bare Ge(111), with adatoms and rest atoms (2×2), recoil ejection of Ge from the surface, kick along the outward normal to the Ge atom, which has 4 Ge-Ge bonds to the surface and is outermost, 1.66 nm² cell at 0 K, one trajectory after a recoil of 5.939 eV / r²SCAN molecular dynamics / magnetic moment within the Ge's atomic spheres (at 14.58 fs): 0.00 μB / magnetic moment within the Ge's atomic spheres (at 27.55 fs): 0.14 μB / magnetic moment within the Ge's atomic spheres (at 46.01 fs): 0.51 μB / magnetic moment within the Ge's atomic spheres (at 69.19 fs): 0.66 μB / magnetic moment within the Ge's atomic spheres (at 93.47 fs): 0.70 μB / magnetic moment within the Ge's atomic spheres (at 128.84 fs): 0.72 μB